Calculated properties

| formula | symmetry | case | method | remark | result |
|---|---|---|---|---|---|
| CoAlGe | Imma | - | vdW-DF3-opt2 | - | electronic density of states near the Fermi level (within about 0.4 eV) 0.623 states/eV per atom |
| CsTlAg$_{2}$Br$_{4}$ | I222 | - | PET-OMat-S (machine-learned potential) | - | atomic volume 40 Å³/atom |
| Ca$_{2}$MnS$_{3}$ | P$\bar{3}$m1 | - | HSE06 | not the ground state; doubtful: it includes the strain energy of another functional's geometry | heat of formation -1.9 eV/atom |
| Sc$_{3}$RuRh$_{2}$Ga$_{3}$ | P$\bar{6}$2m | - | r²SCAN | - | computed bandgap 0.0 eV |
| K$_{2}$ScTlCl$_{6}$ | R3 | - | PET-MAD-S 1.6+D3(BJ) (machine-learned potential) | - | heat of formation -2.2 eV/atom |
| MgSn5O6 | P4mm | - | MACE-MPA-0+D3(BJ) (machine-learned potential) | - | atomic volume 18 Å³/atom |
| Pd$_{3}$NiSn$_{2}$Sb$_{6}$ | R$\bar{3}$ | with the lattice vectors of Pd$_{3}$AuSn$_{2}$Sb$_{6}$ | BEEF-vdW | - | electronic density of states near the Fermi level (within about 0.4 eV) 0.489 states/eV per atom |
| Ta$_{3}$Cr$_{4}$ | I4/mmm | - | HSE06 | - | heat of formation 0.5 eV/atom |
| Hf4Si2CN | P-3m1 | - | SOGGA | - | atomic volume 15 Å³/atom |
| zinc-blende MgSe | F-43m | +3.38% shear strain between [001] and [110] | GLLB-SC | - | average electron effective mass 0.23 m_0 |
| Ba$_{2}$UCdO$_{6}$ | Fm$\bar{3}$m | - | GGA-PBEsol | - | elastic Debye temperature θ$_{D}$ 329.9 K |
| 9R-BaSiO$_{3}$ | - | (0001) in-plane biaxial strain of +0.75% | rigid-ion Morse (force field) | - | total energy per atom referenced to zero strain 1.355 meV per atom; avg. in-plane stress (+ = tension) 2.310 GPa |
| TaTiCo$_{3}$Cu | R3m | +2.4% [0001] uniaxial strain, lateral dimensions fixed | HISS+SOC | - | computed bandgap 0.0 eV |
| Ti$_{4}$N | Cmce | - | r²SCAN | - | electronic density of states near the Fermi level (within about 0.2 eV) 0.595 states/eV per atom |
| TaWRhNi$_{5}$ | Amm2 | - | HSE06 | - | atomic volume 12 Å³/atom |
| KNaMnCl$_{6}$ | P312 | - | r²SCAN | - | net spin moment 0.3 μ_B/atom |
| NbCr$_{3}$C$_{4}$ | Pm$\bar{3}$m | (001) in-plane biaxial strain of -2% | PET-OMat-S (machine-learned potential) | - | atomic volume 9 Å³/atom |
| NbSeTe | - | sheet, on the lattice of MoSeTe | r²SCAN | - | electronic density of states near the Fermi level (within about 0.2 eV) 1.086 states/eV per atom |
| Ca$_{2}$In | I4/mmm | - | GGA-PBEsol | doubtful | electronic density of states near the Fermi level (within about 0.2 eV) 0.680 states/eV per atom; energy per atom referenced to the P$\bar{6}$2m structure 28.27 meV per atom |
| EuNi$_{4}$Sb$_{2}$ | P4$_{2}$/mnm | - | GGA-PBEsol | - | frequency of the lowest Γ-point optical mode (negative values denote imaginary frequencies) 63.02 cm-1 |
| La3Hg3Bi4 | I-43d | - | MACE-MPA-0 (machine-learned potential) | - | atomic volume 31 Å³/atom |
| Sr$_{4}$As$_{2}$ClBr | P1 | - | CAM-B3LYP | - | computed bandgap 4.6 eV |
| PTlF$_{6}$ | R$\bar{3}$ | - | ωB97X | - | computed direct band gap 11.96 eV |
| Sc$_{4}$SeTe$_{2}$ | R$\bar{3}$m | - | r²SCAN | - | electronic density of states near the Fermi level (within about 0.2 eV) 0.982 states/eV per atom |